Formula; Space group; Functional; Result
PbAg₂K₂F₆; C2/m; r2SCAN meta-GGA; "Pb 6p electron count per atom (filled states) 0.7; barycentre of the filled part of the Pb 6p band referenced to the valence band edge Ev -3.76 eV; F 2p electron count per atom (filled states) 5.7; barycentre of the filled part of the F 2p band referenced to the valence band edge Ev -3.04 eV"
BaPdSeO6; P312; r2SCAN meta-GGA; "Ba 5p electron count per atom (filled states) 5.9; barycentre of the filled part of the Ba 5p band referenced to the valence band edge Ev -10.57 eV; Pd 4d electron count per atom (filled states) 7.9; barycentre of the filled part of the Pd 4d band referenced to the valence band edge Ev -3.56 eV; Se 4p electron count per atom (filled states) 1.4; barycentre of the filled part of the Se 4p band referenced to the valence band edge Ev -6.47 eV"
LiSrPuBr6; P-31c; r2SCAN+U; "Pu 6d electron count per atom (filled states) 1.8; Pu 5f electron count per atom (filled states) 5.2; barycentre of the filled part of the Pu 5f band referenced to the valence band edge Ev -0.56 eV; Br 4p electron count per atom (filled states) 5.5; barycentre of the filled part of the Br 4p band referenced to the valence band edge Ev -1.99 eV"
SnV₄C₂Sb; P6̄m2; r2SCAN meta-GGA; "C 2p electron count per atom (filled states) 3.4; carbon 2p band centre (filled states only, Fermi level at zero) -4.44 eV; Sb 5s electron count per atom (filled states) 1.6; antimony 5s band centre (filled states only, Fermi level at zero) -10.17 eV; Sb 5p electron count per atom (filled states) 3.5; antimony 5p band centre (filled states only, Fermi level at zero) -4.27 eV"
Ga₂SrGe₂; P3̄m1; r2SCAN meta-GGA; "Ge 4p electron count per atom (filled states) 3.3; germanium 4p band centre (filled states only, Fermi level at zero) -2.78 eV"
CaMgGa; P-62m; r2SCAN meta-GGA; "Ga 4s electron count per atom (filled states) 1.7; gallium 4s band centre (filled states only, Fermi level at zero) -5.92 eV; Ga 4p electron count per atom (filled states) 3.5; gallium 4p band centre (filled states only, Fermi level at zero) -1.40 eV"
GaPt₉Mn₂; P4/mmm; r2SCAN meta-GGA; "Mn 3d electron count per atom (filled states) 5.5; manganese 3d band centre (filled states only, Fermi level at zero) -2.88 eV; Pt 5d electron count per atom (filled states) 9.0; platinum 5d band centre (filled states only, Fermi level at zero) -3.49 eV; Ga 4s electron count per atom (filled states) 1.3; gallium 4s band centre (filled states only, Fermi level at zero) -7.05 eV"
V2Ni9Pt; P4/mmm; r2SCAN meta-GGA; "V 3d electron count per atom (filled states) 3.9; vanadium 3d band centre (filled states only, Fermi level at zero) -2.90 eV; Ni 3d electron count per atom (filled states) 8.8; nickel 3d band centre (filled states only, Fermi level at zero) -2.26 eV; Pt 5d electron count per atom (filled states) 9.1; platinum 5d band centre (filled states only, Fermi level at zero) -3.63 eV"
C₄₀H₂₄F₄N₂O₈Rh₂; P1̄; r2SCAN+rVV10; "N 2p electron count per atom (filled states) 3.3; barycentre of the filled part of the N 2p band referenced to the valence band edge Ev -5.20 eV; H 1s electron count per atom (filled states) 0.7; barycentre of the filled part of the H 1s band referenced to the valence band edge Ev -6.89 eV; Rh 4d electron count per atom (filled states) 7.6; barycentre of the filled part of the Rh 4d band referenced to the valence band edge Ev -1.82 eV"
AlInO₃; Pnma; r2SCAN meta-GGA; "In 5s electron count per atom (filled states) 0.5; barycentre of the filled part of the In 5s band referenced to the valence band edge Ev -4.75 eV; In 5p electron count per atom (filled states) 0.7; barycentre of the filled part of the In 5p band referenced to the valence band edge Ev -3.04 eV; Al 3p electron count per atom (filled states) 0.7; barycentre of the filled part of the Al 3p band referenced to the valence band edge Ev -3.75 eV"
Ta₅HfC₆; C2/m; r2SCAN meta-GGA; "Hf 5d electron count per atom (filled states) 2.9; Ta 5d electron count per atom (filled states) 3.7; C 2p electron count per atom (filled states) 3.4; carbon 2p band centre (filled states only, Fermi level at zero) -4.78 eV"
Rb2PtI4Br2; I4/mmm; r2SCAN+rVV10; "Rb 4p electron count per atom (filled states) 6.0; barycentre of the filled part of the Rb 4p band referenced to the valence band edge Ev -10.22 eV; Pt 5d electron count per atom (filled states) 8.4; barycentre of the filled part of the Pt 5d band referenced to the valence band edge Ev -3.81 eV; I 5p electron count per atom (filled states) 5.3; barycentre of the filled part of the I 5p band referenced to the valence band edge Ev -1.79 eV"
In₃NiCa₃Si₂; P6̄2m; r2SCAN meta-GGA; "Si 3p electron count per atom (filled states) 3.6; silicon 3p band centre (filled states only, Fermi level at zero) -1.98 eV"
C20H18F8I2N4O2; P-1; r2SCAN+rVV10; "C 2p electron count per atom (filled states) 2.5; barycentre of the filled part of the C 2p band referenced to the valence band edge Ev -5.08 eV; H 1s electron count per atom (filled states) 0.7; barycentre of the filled part of the H 1s band referenced to the valence band edge Ev -5.29 eV; O 2p electron count per atom (filled states) 4.7; barycentre of the filled part of the O 2p band referenced to the valence band edge Ev -2.40 eV"
SnCsSbSe₃; P2₁/m; r2SCAN+rVV10; "Cs 5p electron count per atom (filled states) 6.0; barycentre of the filled part of the Cs 5p band referenced to the valence band edge Ev -9.18 eV; Sn 5s electron count per atom (filled states) 1.6; barycentre of the filled part of the Sn 5s band referenced to the valence band edge Ev -6.37 eV; Sn 5p electron count per atom (filled states) 2.1; Sb 5s electron count per atom (filled states) 2.0"
Sc4Au3Zn; R-3m; r2SCAN meta-GGA; "Sc 3d electron count per atom (filled states) 1.9; scandium 3d band centre (filled states only, Fermi level at zero) -2.24 eV; Au 5d electron count per atom (filled states) 9.6; gold 5d band centre (filled states only, Fermi level at zero) -5.28 eV; Zn 3d electron count per atom (filled states) 9.9; zinc 3d band centre (filled states only, Fermi level at zero) -7.37 eV"